amorphous In-Ga-Zn oxide (In:Ga:Zn = 1:3:6), Zn atom (bonded to 5 O; 4.00 Å from the defect) at an O vacancy holding one H (charge -1; as H on metal; the missing O was bonded to 1 In, 1 Ga and 2 Zn; nearest metals Zn at 1.5 Å, Ga at 1.7 Å, Zn at 2.0 Å, In at 2.6 Å and Ga at 3.5 Å); HSE06 on r2SCAN geometries (remark: such values missed their lab check; a learned potential made the glass; metals trap two of the electrons, and in HSE06 such forms are almost never as stable as charge +1); ⁶⁷Zn C_Q: 16.6 MHz
Si(110), with one H on each top Si atom, etch step H2O2(g) → H2O (near the surface, with no covalent bond to it) + O (on the site's own Si and its neighbour Si), with the surface's Si-Si parted (the first reaction of H2O2 near the Si-Si back bond of (*Si)(*SiH)2SiF), 1.25 nm² cell; RPBE//r2SCAN+rVV10 (remark: r2SCAN+rVV10 missed its lab check on barriers; a structure isn't fully relaxed; another bond may react more easily); activation barrier relative to the adsorbed reactants: 0.63 eV; transition-state energy relative to the separated reactants: 0.72 eV; backward activation energy Ea,b: 4.91 eV; overall energy barrier (largest rise from any state to a later one): 0.72 eV
clean Pd(111), reaction NH3 → NH2* + H* (dissociative adsorption), 1.05 nm² surface cell; transition-state theory on rev-vdW-DF2//r2SCAN+rVV10 (remark: r2SCAN+rVV10 missed its lab check on barriers; its electronic state is in doubt); log k (base 10, s⁻¹) referenced to the adsorbed state, T = 400 °C: 3.4
α-cristobalite SiO2(101) with 4.9 Q³ silanols/nm², O atom (in C3NiO3; bonded to C; one of 3 alike) of the adsorbed product of the step Ni(CO)4 → Ni(CO)3* + CO, adsorbate coverage of 0.61 per nm²; HSE06 ΔSCF on r2SCAN+rVV10 geometries (remark: its lab check passed, but had no case like this; the product may have lower forms); O 1s core ionization energy (relative to the vacuum level of the surface with no adsorbate, calibrated using one experimental peak): 539.24 eV; O 1s chemical shift referenced to the substrate's own O 1s line: 1.29 eV